Relaxed structures from a DFT study of these cases:
- an N dangling bond (backed by two Si) with Se in place of the N near the interface of SiO2 on Si3N4
- an N dangling bond (backed by two Si) near the interface of SiO2 on Si3N4

They can include metastable forms and reference structures, such as a clean host or a free molecule. Learned potentials proposed many of the starting structures, and made any amorphous part.

A periodic cell (H10N80O75SeSi97, charge +1, net moment 1 μB), relaxed in HSE06:
263
Lattice="11.3 0 0 0 11.3 0 0.0291 0.0511 25.4063" pbc="T T T"
O 6.324 10.125 0.146
N 1.833 6.479 0.324
Si 6.892 8.608 0.26
Si 3.234 9.723 0.307
O 10.534 10.569 0.298
O 9.014 5.902 0.381
N 10.74 7.858 0.439
Si 9.655 2.236 0.635
O 5.006 5.924 0.799
N 4.218 8.367 0.822
O 11.097 2.937 0.913
N 1.695 9.263 0.87
Si 1.176 2.022 1.018
Si 6.137 4.8 1.07
N 3.793 11.136 1.089
N 8.308 3.07 1.22
Si 3.505 3.828 1.293
Si 5.52 10.894 1.277
Si 10.038 6.606 1.415
N 6.274 1.026 1.591
O 2.579 2.541 1.634
N 5.111 3.507 1.707
N 9.285 0.858 1.778
Si 10.651 11.119 1.849
Si 1.57 6.139 1.941
N 6.66 7.955 1.857
Si 7.79 1.577 2.013
N 11.253 5.511 1.967
N 0.714 0.87 2.165
N 2.753 4.963 2.311
N 7.132 5.263 2.417
Si 5.06 8.411 2.384
Si 1.325 9.19 2.559
Si 5.544 2.149 2.696
Si 8.06 3.869 2.725
N 11.002 9.77 2.841
N 5.222 10.053 2.806
N 9.185 7.045 2.942
H 10.293 9.051 2.927
Si 3.771 11.015 2.876
Si 7.433 6.892 2.956
N 1.514 7.543 3.054
N 7.116 2.527 3.367
Si 11.025 4.609 3.397
H 3.703 6.85 3.494
N 2.395 10.18 3.507
N 4.324 1.268 3.615
N 9.513 3.867 3.634
N 0.916 3.41 3.681
N 4.461 7.481 3.713
Si 0.74 1.68 3.767
Si 2.415 4.238 3.817
H 9.726 1.703 3.852
N 10.475 1.223 4.319
N 11.233 5.96 4.62
Si 9.729 6.671 4.583
N 6.899 7.229 4.617
N 2.475 5.672 4.696
Si 1.386 6.909 4.686
N 1.968 1.137 4.878
N 3.44 3.521 4.989
Si 3.532 1.86 5.073
H 7.513 2.396 5.128
Si 1.9 10.711 5.088
Si 5.298 7.171 5.178
N 8.644 5.47 5.335
Si 9.184 3.895 5.359
Si 10.268 0.242 5.636
N 0.337 10.417 5.685
N 8.163 2.627 5.894
N 9.317 7.767 5.867
Si 3.31 4.98 5.951
Si 7.871 6.777 5.978
N 4.866 5.658 6.065
H 11.287 4.468 6.225
N 1.869 7.694 6.179
N 3.088 10.141 6.226
N 8.939 10.646 6.248
H 5.613 10.7 6.213
N 10.591 3.74 6.283
N 5.098 8.28 6.545
N 4.21 1.531 6.65
Si 3.372 8.508 6.763
Si 4.367 11.114 6.849
Si 9.338 9.072 6.902
N 10.732 0.972 7.123
N 2.175 5.145 7.316
Si 5.84 5.276 7.445
N 7.026 6.567 7.42
Si 0.312 10.806 7.38
Si 7.543 2.47 7.474
Si 10.65 2.607 7.493
N 6.162 3.549 7.595
Si 1.795 6.793 7.703
Si 8.034 10.892 7.735
N 6.845 0.856 7.845
Si 6.356 8.148 7.849
N 7.738 9.166 7.771
Si 4.748 2.577 8.001
N 10.776 9.398 7.975
N 1.606 0.149 8.206
N 3.166 7.652 8.285
N 9.091 2.64 8.375
N 0.749 2.886 8.465
Si 1.972 4.067 8.611
N 4.329 10.782 8.571
N 3.402 3.245 8.83
N 4.96 5.551 8.864
N 0.538 6.983 8.915
Si 5.71 0.373 9.143
N 8.89 11.216 9.214
Si 1.171 1.429 9.255
Si 0.276 8.661 9.287
Si 2.745 10.849 9.314
Si 4.31 7.018 9.415
N 5.616 8.166 9.456
Si 9.395 1.523 9.631
N 5.186 1.878 9.603
H 5.338 5.021 9.638
N 1.812 9.504 9.895
Se 9.554 4.726 10.03
N 1.681 4.862 10.126
N 11.04 1.162 10.201
Si 0.225 5.792 10.206
N 2.549 1.071 10.298
Si 3.706 2.38 10.312
N 6.446 10.678 10.279
Si 8.001 11.23 10.664
Si 5.861 9.16 10.828
N 10.951 8.788 10.893
N 8.334 1.657 10.959
N 3.841 6.515 11.007
H 8.808 7.211 11.05
Si 2.906 5.049 11.31
Si 1.24 9.221 11.469
Si 11.239 0.587 11.739
N 3.662 3.503 11.661
N 11.201 6.377 11.843
Si 9.995 7.653 11.78
O 7.038 8.799 11.924
N 4.46 9.184 11.896
Si 3.779 7.638 12.307
N 0.901 10.678 12.344
N 8.601 10.884 12.266
N 2.072 8.065 12.461
Si 8.759 1.316 12.563
O 2.22 5.44 12.746
N 10.441 1.579 12.839
O 5.572 4.703 12.971
Si 1.169 6.657 12.955
Si 7.372 9.976 13.029
N 6.006 11.083 13.049
Si 4.419 3.567 13.262
N 9.591 8.254 13.336
Si 4.553 10.225 13.318
O 3.193 11.107 13.516
O 5.146 2.192 13.638
O 7.76 1.8 13.722
N 4.656 7.045 13.735
H 10.236 8.961 13.67
Si 6.01 5.954 13.91
O 7.441 6.775 13.856
Si 1.654 10.768 13.891
Si 6.289 1.16 14.021
O 1.092 3.07 14.187
Si 11.277 1.923 14.275
O 0.813 6.9 14.525
Si 8.376 7.965 14.516
O 0.791 0.572 14.649
O 3.473 3.812 14.601
O 1.457 9.444 14.744
N 7.507 9.461 14.666
N 4.786 9.532 14.897
Si 4.487 7.896 15.231
O 6.221 5.176 15.321
O 10.191 2.301 15.363
Si 2.15 3.307 15.422
O 6.253 0.52 15.514
Si 1.504 8.017 15.495
Si 6.208 10.175 15.665
O 3.023 7.6 15.813
O 9.078 7.759 15.949
O 2.351 1.88 16.226
O 5.604 7.4 16.315
O 1.419 4.348 16.467
Si 6.307 5.977 16.72
O 10.43 5.778 16.853
O 0.813 8.228 16.922
Si 10.197 2.032 16.952
O 8.712 1.535 17.234
Si 9.256 6.811 17.25
O 0.056 0.99 17.325
O 6.097 9.947 17.271
Si 1.662 0.914 17.399
O 7.777 6.137 17.368
Si 0.148 4.684 17.465
O 1.934 10.593 17.483
O 10.538 3.383 17.729
O 5.433 5.118 17.722
Si 1.198 9.27 18.125
O 4.67 2.784 18.352
Si 7.919 1.783 18.608
O 7.243 3.252 18.616
O 6.785 0.693 18.739
O 2.257 1.597 18.734
Si 5.769 3.915 18.733
O 9.631 7.549 18.65
O 11.069 9.723 18.734
Si 5.794 10.756 18.656
O 4.341 0.152 18.786
O 0.596 5.186 18.914
Si 3.822 1.65 19.136
O 2.085 8.435 19.213
Si 9.953 8.873 19.551
O 9.004 1.497 19.755
O 8.539 9.605 19.793
O 6.012 9.832 19.969
O 5.707 4.644 20.16
O 3.84 6.604 20.219
Si 0.741 5.011 20.516
Si 2.508 7.503 20.495
O 3.935 2.145 20.662
O 1.844 3.844 20.706
Si 7.355 9.852 20.887
O 1.325 6.471 20.958
O 10.597 8.762 21.045
Si 4.835 5.641 21.084
Si 8.944 0.995 21.291
O 10.655 4.569 21.29
Si 3.136 3.274 21.495
O 7.64 11.331 21.536
O 10.214 0.065 21.643
O 2.887 8.495 21.725
O 3.985 4.573 21.963
O 5.813 6.536 21.979
O 7.275 8.713 22.031
O 8.956 2.423 22.06
Si 10.827 9.958 22.146
O 1.102 10.275 22.38
Si 10.047 3.567 22.457
O 2.667 2.471 22.787
Si 6.827 7.398 22.885
O 11.295 2.695 22.971
Si 2.185 9.229 22.969
O 8.112 6.488 23.282
O 10.118 9.429 23.493
Si 1.415 2.947 23.653
O 9.354 4.338 23.706
O 1.468 4.624 23.736
O 1.278 8.158 23.787
O 3.703 6.554 23.997
O 3.227 9.833 24.066
Si 8.348 5.369 24.442
N 6.137 7.771 24.41
Si 2.566 5.506 24.556
H 9.584 1.792 24.674
O 1.514 1.882 24.868
O 6.931 4.778 25.012
Si 4.721 7.165 25.137
Si 9.974 9.248 25.084
O 3.385 4.24 25.155
Si 1.092 7.989 25.376
O 8.464 8.873 25.39

A periodic cell (H10N80O75SeSi97), relaxed in HSE06:
263
Lattice="11.3 0 0 0 11.3 0 0.0291 0.0511 25.4063" pbc="T T T"
O 6.292 10.133 0.138
Si 6.857 8.615 0.249
Si 3.202 9.721 0.316
O 10.489 10.578 0.326
O 8.998 5.891 0.362
N 1.792 6.477 0.352
N 10.706 7.861 0.437
Si 9.627 2.234 0.667
O 4.975 5.921 0.787
N 4.184 8.365 0.821
O 11.065 2.944 0.941
N 1.663 9.261 0.883
Si 1.139 2.023 1.055
Si 6.106 4.798 1.062
N 3.762 11.137 1.091
N 8.276 3.074 1.227
Si 3.462 3.833 1.322
Si 5.491 10.896 1.277
Si 10.002 6.606 1.41
N 6.242 1.029 1.593
O 2.542 2.542 1.67
N 5.073 3.511 1.706
N 9.252 0.866 1.818
N 6.621 7.957 1.837
Si 10.611 11.121 1.882
Si 7.754 1.585 2.032
N 11.207 5.507 1.988
Si 1.523 6.136 1.972
N 0.665 0.878 2.208
N 2.708 4.96 2.344
N 7.101 5.272 2.401
Si 5.027 8.41 2.383
Si 1.295 9.187 2.578
Si 5.502 2.151 2.698
Si 8.024 3.879 2.731
N 5.198 10.052 2.8
Si 7.39 6.904 2.948
N 9.144 7.075 2.908
N 10.974 9.766 2.853
Si 3.749 11.016 2.884
H 10.262 9.052 2.96
N 1.472 7.539 3.085
N 7.066 2.544 3.359
Si 10.973 4.603 3.426
H 3.62 6.884 3.479
N 2.379 10.175 3.506
N 4.298 1.265 3.627
N 0.866 3.41 3.727
N 9.471 3.839 3.659
N 4.406 7.476 3.697
Si 0.695 1.68 3.822
Si 2.369 4.228 3.851
H 9.687 1.748 4.031
N 10.457 1.247 4.44
Si 9.658 6.681 4.548
N 11.166 5.97 4.629
N 6.829 7.314 4.583
N 2.409 5.651 4.739
Si 1.339 6.903 4.728
N 1.946 1.123 4.896
N 3.409 3.508 5.002
Si 3.509 1.846 5.104
H 7.314 2.47 5.136
Si 1.891 10.697 5.092
N 8.477 5.508 5.167
Si 5.244 7.174 5.165
Si 9.009 3.931 5.365
N 0.329 10.371 5.665
Si 10.29 0.274 5.777
N 9.263 7.752 5.848
N 7.981 2.677 5.885
Si 7.791 6.804 5.933
Si 3.29 4.968 5.973
N 4.849 5.641 6.034
H 10.997 4.691 6.176
N 1.858 7.677 6.218
N 3.068 10.12 6.231
N 8.928 10.655 6.277
N 10.298 4.005 6.437
H 5.534 10.654 6.39
N 5.07 8.256 6.546
N 4.154 1.516 6.686
Si 3.362 8.503 6.79
Si 9.3 9.055 6.897
Si 4.273 11.112 6.965
N 10.771 0.821 7.301
N 2.254 5.151 7.386
Si 5.784 5.239 7.438
N 6.988 6.523 7.394
Si 0.376 10.605 7.369
Si 7.428 2.42 7.484
N 6.045 3.507 7.64
N 7.695 9.125 7.725
Si 7.969 10.856 7.74
Si 1.84 6.785 7.751
Si 6.329 8.106 7.847
N 6.767 0.815 7.892
N 10.771 9.263 7.955
N 1.652 0.173 8.139
Si 4.648 2.533 8.089
Si 10.232 3.652 8.061
N 0.568 3.129 8.324
N 3.187 7.673 8.32
Si 0.553 1.45 8.421
N 8.928 2.556 8.358
Si 1.929 4.064 8.663
N 4.217 10.814 8.691
N 3.245 3.088 8.895
N 4.907 5.519 8.862
N 0.625 6.966 8.971
Si 5.654 0.348 9.225
N 8.871 11.104 9.175
Si 0.25 8.613 9.321
Si 4.313 7.002 9.444
Si 2.607 10.951 9.438
Si 9.412 1.399 9.535
N 5.634 8.128 9.467
H 5.295 4.974 9.623
N 5.075 1.835 9.694
Se 9.586 4.995 9.741
N 1.711 9.537 9.881
N 11.086 1.199 9.957
N 1.686 4.83 10.202
Si 0.282 5.826 10.279
N 6.466 10.641 10.293
Si 3.561 2.29 10.421
N 2.407 0.987 10.662
Si 8.053 11.164 10.665
Si 5.892 9.128 10.842
N 8.45 1.564 10.929
N 10.927 8.685 10.915
N 3.866 6.497 11.038
H 8.795 7.085 11.221
Si 0.651 0.841 11.368
Si 2.936 5.026 11.368
Si 1.201 9.209 11.483
N 3.677 3.478 11.713
N 11.232 6.311 11.927
Si 10.011 7.576 11.857
O 7.074 8.755 11.928
N 4.501 9.172 11.911
N 8.719 10.772 12.221
Si 3.796 7.644 12.326
N 0.966 10.674 12.285
N 2.083 8.041 12.44
Si 9.09 1.19 12.451
N 10.799 1.599 12.575
O 2.281 5.435 12.81
O 5.609 4.759 12.947
Si 1.217 6.644 12.998
Si 7.461 9.956 13.001
N 6.109 11.078 13.022
Si 4.537 3.55 13.258
Si 4.64 10.251 13.306
N 9.668 8.212 13.405
O 3.291 11.13 13.504
O 8.049 1.671 13.626
O 5.418 2.256 13.582
H 10.258 8.996 13.656
N 4.684 7.07 13.766
Si 1.733 10.759 13.799
Si 6.528 1.167 13.934
Si 6.039 5.98 13.924
O 7.48 6.787 13.916
Si 0.12 1.892 14.119
O 1.17 3.108 14.208
O 0.957 0.594 14.606
O 3.6 3.736 14.614
O 0.907 6.903 14.572
Si 8.428 7.979 14.557
O 1.549 9.457 14.708
N 7.589 9.479 14.655
N 4.878 9.57 14.893
O 10.244 2.131 15.178
O 6.231 5.173 15.327
Si 4.56 7.944 15.253
Si 2.243 3.306 15.42
O 6.419 0.566 15.453
Si 1.584 8.06 15.499
Si 6.306 10.23 15.625
O 3.102 7.675 15.872
O 9.095 7.808 16.015
O 2.422 1.897 16.254
O 5.681 7.418 16.329
O 1.542 4.389 16.456
Si 6.361 5.981 16.717
Si 10.24 2 16.78
O 10.525 5.837 16.833
O 0.851 8.269 16.91
O 8.756 1.56 17.168
O 6.165 10.002 17.235
O 0.091 0.994 17.277
Si 9.311 6.808 17.26
Si 1.695 0.926 17.385
Si 0.216 4.687 17.385
O 7.848 6.093 17.354
O 10.568 3.397 17.476
O 1.969 10.607 17.512
O 5.489 5.143 17.746
Si 1.226 9.284 18.127
O 4.698 2.811 18.386
Si 7.985 1.802 18.555
O 7.291 3.265 18.603
Si 5.843 10.792 18.618
O 6.845 0.72 18.721
O 2.275 1.602 18.74
Si 5.817 3.927 18.74
O 9.673 7.514 18.686
O 4.389 0.184 18.763
O 11.093 9.714 18.752
O 0.587 5.078 18.892
Si 3.84 1.663 19.138
O 2.103 8.432 19.217
Si 9.982 8.854 19.561
O 9.062 1.501 19.712
O 8.563 9.58 19.788
O 6.039 9.85 19.927
O 5.746 4.641 20.179
O 3.834 6.576 20.216
Si 0.735 4.973 20.492
Si 2.502 7.48 20.485
O 3.93 2.123 20.682
O 1.84 3.819 20.73
O 1.307 6.446 20.908
Si 7.366 9.85 20.86
Si 4.838 5.624 21.083
O 10.607 8.752 21.066
Si 8.968 0.993 21.245
O 10.649 4.551 21.28
Si 3.134 3.253 21.514
O 7.663 11.333 21.496
O 10.233 0.066 21.623
O 2.867 8.453 21.737
O 8.957 2.412 22.029
O 3.994 4.552 21.963
O 5.789 6.543 21.981
O 7.254 8.721 22.017
Si 10.831 9.961 22.15
Si 10.035 3.559 22.448
O 1.107 10.266 22.386
O 2.657 2.472 22.819
Si 6.803 7.41 22.879
O 11.278 2.693 22.986
Si 2.173 9.204 22.976
O 8.085 6.497 23.28
O 10.114 9.459 23.503
Si 1.396 2.948 23.676
O 9.315 4.333 23.679
O 1.436 4.627 23.747
O 1.255 8.145 23.799
O 3.66 6.55 24.008
O 3.206 9.819 24.073
Si 8.32 5.365 24.429
N 6.1 7.781 24.398
Si 2.525 5.509 24.581
H 9.567 1.785 24.705
O 1.482 1.891 24.902
O 6.902 4.776 25.002
Si 4.689 7.167 25.134
Si 9.945 9.26 25.092
O 3.332 4.239 25.183
Si 1.06 7.988 25.39
O 8.43 8.876 25.363

A periodic cell (H10N80O75SeSi97, charge +3, net moment 1 μB), relaxed in HSE06:
263
Lattice="11.3 0 0 0 11.3 0 0.0291 0.0511 25.4063" pbc="T T T"
O 8.458 8.87 0.019
O 6.322 10.13 0.091
Si 6.916 8.61 0.223
N 1.848 6.476 0.305
Si 3.232 9.659 0.26
O 10.566 10.588 0.304
O 9.013 5.921 0.385
N 10.754 7.875 0.435
Si 9.669 2.262 0.641
O 5.045 5.934 0.803
N 4.226 8.331 0.761
O 11.114 2.956 0.928
N 1.713 9.261 0.869
Si 1.189 2.041 1.026
Si 6.172 4.799 1.073
N 3.837 11.081 1.118
Si 5.587 10.947 1.212
N 8.329 3.09 1.268
Si 3.531 3.828 1.294
Si 10.047 6.625 1.405
N 6.318 1.036 1.643
O 2.616 2.527 1.641
N 5.138 3.51 1.727
N 9.313 0.874 1.796
Si 1.584 6.144 1.921
N 6.666 7.991 1.851
Si 10.675 11.133 1.85
N 11.262 5.532 1.967
Si 7.84 1.603 2.063
N 0.738 0.888 2.182
N 2.768 4.968 2.297
Si 5.033 8.322 2.302
N 7.143 5.284 2.436
Si 1.332 9.197 2.557
Si 5.581 2.178 2.736
N 5.12 10.046 2.664
Si 8.078 3.9 2.765
N 9.196 7.074 2.939
H 10.306 9.067 2.914
N 11.02 9.786 2.852
Si 3.723 11.091 2.919
Si 7.449 6.918 2.955
N 1.54 7.555 3.043
N 7.147 2.54 3.423
Si 11.04 4.639 3.399
H 3.665 6.901 3.529
N 2.389 10.209 3.524
N 4.356 1.273 3.642
N 0.932 3.438 3.685
N 9.534 3.894 3.671
N 4.47 7.491 3.692
Si 0.753 1.713 3.773
Si 2.433 4.261 3.807
H 9.755 1.797 3.894
N 10.489 1.284 4.35
N 11.239 5.991 4.621
Si 9.737 6.71 4.58
N 6.907 7.274 4.608
N 2.491 5.696 4.684
Si 1.395 6.928 4.674
N 1.987 1.172 4.884
N 3.47 3.547 4.973
Si 3.545 1.893 5.1
Si 1.892 10.751 5.117
H 7.617 2.389 5.22
Si 5.307 7.201 5.169
N 8.65 5.51 5.348
Si 9.235 3.957 5.396
Si 10.258 0.303 5.661
N 0.329 10.501 5.723
Si 3.335 5.006 5.935
N 9.319 7.811 5.857
N 8.254 2.67 5.986
N 4.887 5.686 6.046
Si 7.875 6.825 5.975
H 0.051 4.53 6.237
N 1.865 7.72 6.164
N 3.091 10.172 6.23
H 5.63 10.742 6.241
N 8.934 10.688 6.244
N 10.647 3.811 6.317
N 5.089 8.31 6.532
N 4.23 1.563 6.665
Si 3.365 8.531 6.764
Si 9.327 9.111 6.896
Si 4.367 11.139 6.864
N 10.652 1.025 7.195
N 2.199 5.155 7.297
Si 5.844 5.334 7.441
N 7.03 6.62 7.418
Si 0.279 10.844 7.423
Si 7.527 2.545 7.511
Si 10.753 2.665 7.506
N 6.176 3.603 7.61
Si 1.789 6.801 7.677
Si 8.049 10.941 7.737
N 7.727 9.22 7.768
N 6.887 0.933 7.865
Si 6.344 8.194 7.852
Si 4.773 2.601 8.025
N 10.755 9.417 7.977
N 1.597 0.168 8.22
N 3.144 7.669 8.278
N 0.827 2.889 8.47
N 9.243 2.884 8.566
Si 2.031 4.084 8.599
N 4.336 10.806 8.574
N 4.951 5.584 8.845
N 3.447 3.27 8.853
N 0.495 6.96 8.869
Si 5.721 0.393 9.159
N 8.908 11.284 9.209
Si 1.213 1.44 9.295
Si 0.26 8.653 9.275
Si 2.744 10.843 9.321
Si 4.291 7.037 9.416
N 5.593 8.193 9.446
N 5.219 1.902 9.618
H 5.31 5.041 9.62
Si 9.467 1.537 9.704
Se 9.385 4.508 9.789
N 1.786 9.5 9.882
N 1.68 4.853 10.102
Si 0.223 5.744 10.132
N 2.592 1.064 10.302
N 11.091 1.194 10.252
Si 3.733 2.385 10.336
N 6.465 10.681 10.263
Si 8.007 11.252 10.675
Si 5.845 9.169 10.834
H 8.801 7.141 10.907
N 10.928 8.755 10.872
N 8.363 1.67 10.986
N 3.824 6.5 10.994
Si 2.898 5.033 11.314
Si 1.213 9.201 11.461
N 3.647 3.493 11.672
N 11.125 6.288 11.744
Si 9.946 7.604 11.71
Si 11.244 0.584 11.791
O 7.032 8.792 11.9
N 4.433 9.173 11.887
Si 3.754 7.619 12.301
N 0.894 10.654 12.345
N 8.592 10.878 12.267
N 2.024 8.008 12.409
Si 8.756 1.305 12.605
O 2.16 5.399 12.72
N 10.434 1.571 12.875
Si 1.102 6.61 12.903
O 5.556 4.672 12.962
Si 7.361 9.954 13.029
N 5.994 11.059 13.04
Si 4.407 3.545 13.286
N 9.544 8.196 13.262
Si 4.538 10.205 13.327
O 3.178 11.084 13.517
O 5.123 2.159 13.636
H 10.19 8.916 13.567
O 7.737 1.781 13.741
N 4.631 7.019 13.711
O 7.417 6.739 13.815
Si 5.988 5.927 13.899
Si 1.644 10.737 13.905
Si 6.267 1.13 14.033
O 1.097 3.042 14.199
Si 11.278 1.906 14.316
O 0.739 6.87 14.465
Si 8.357 7.914 14.487
O 3.463 3.801 14.613
O 0.777 0.538 14.658
O 1.437 9.39 14.707
N 7.496 9.417 14.652
N 4.769 9.496 14.891
Si 4.452 7.859 15.218
O 6.199 5.158 15.311
O 10.19 2.291 15.392
Si 2.145 3.286 15.446
O 6.236 0.474 15.512
Si 1.458 7.963 15.461
Si 6.195 10.128 15.67
O 2.977 7.534 15.755
O 9.089 7.696 15.899
O 2.344 1.852 16.233
O 5.565 7.372 16.303
O 1.408 4.325 16.482
Si 6.279 5.955 16.715
O 10.411 5.734 16.868
O 0.793 8.189 16.897
Si 10.195 2 16.982
O 8.71 1.496 17.242
Si 9.24 6.782 17.235
O 0.053 0.949 17.328
O 6.091 9.904 17.272
Si 1.658 0.875 17.403
O 7.751 6.133 17.352
Si 0.138 4.653 17.488
O 1.935 10.552 17.456
O 5.406 5.092 17.713
O 10.545 3.344 17.767
Si 1.198 9.23 18.099
O 4.648 2.755 18.348
Si 7.9 1.761 18.602
O 7.222 3.227 18.582
O 9.609 7.543 18.625
O 6.778 0.661 18.738
O 2.247 1.551 18.744
Si 5.75 3.885 18.716
O 11.077 9.694 18.72
Si 5.786 10.723 18.655
O 4.333 0.117 18.783
O 0.593 5.17 18.93
Si 3.814 1.614 19.135
O 2.085 8.392 19.188
Si 9.947 8.86 19.529
O 8.976 1.509 19.767
O 8.544 9.611 19.775
O 6.01 9.804 19.972
O 5.706 4.612 20.149
O 3.853 6.585 20.222
Si 0.748 4.993 20.528
Si 2.515 7.479 20.478
O 3.934 2.111 20.663
O 1.842 3.818 20.727
Si 7.361 9.843 20.87
O 1.341 6.451 20.972
O 10.585 8.755 21.034
Si 4.844 5.61 21.073
Si 8.929 0.992 21.292
O 10.666 4.553 21.317
Si 3.147 3.245 21.492
O 7.635 11.314 21.543
O 10.207 0.068 21.636
O 2.894 8.491 21.703
O 3.994 4.547 21.964
O 5.83 6.499 21.979
O 7.303 8.692 22.013
O 8.953 2.409 22.087
Si 10.821 9.96 22.118
O 1.099 10.278 22.359
Si 10.056 3.544 22.467
O 2.686 2.446 22.797
Si 6.86 7.372 22.844
Si 2.187 9.236 22.927
O 11.296 2.66 22.992
O 8.139 6.468 23.273
O 10.133 9.438 23.49
Si 1.425 2.915 23.645
O 9.385 4.314 23.741
O 1.477 4.591 23.755
O 1.303 8.169 23.78
O 3.724 6.523 23.972
O 3.23 9.854 24.044
Si 8.375 5.36 24.436
N 6.176 7.756 24.388
Si 2.581 5.483 24.541
H 9.575 1.808 24.689
O 1.534 1.869 24.887
O 6.959 4.765 25.023
Si 4.76 7.122 25.082
Si 9.997 9.274 25.074
O 3.425 4.24 25.16
Si 1.098 7.98 25.356
